Simulation summary

optB86b-vdW on r2SCAN geometries run on rhenium (Re) (P63/mmc), Cr diffusion via vacancies, occupying the Re lattice site, associated with a missing Re atom finished: m_Cr at the TS = 0 μB